RaAg6Cl8 in R-3
functional: r²SCAN+rVV10
shortest Ag–Cl distance: 2.53 Å
shortest Ra–Cl distance: 3.22 Å